Calculated properties

Calculations on TaWAs<sub>2</sub> (space group Pmm2, no. 25) (-1.5% uniaxial strain parallel to [001]) with PBEsol yield a lattice constant a of 3.358 Å, a lattice constant b of 3.414 Å, a lattice constant c of 5.712 Å, a density of 13.05 g/cm³, a mean distance to the nearest neighbour of 2.565 Å and a shortest distance from Ta to its first shell of neighbours of 2.578 Å.

Calculations on In<sub>2</sub>SbF (space group P-6m2, no. 187) (1 GPa) with LDA (remark: doubtful) yield a density of states within about 0.2 eV of the Fermi level of 0.411 states/eV per atom.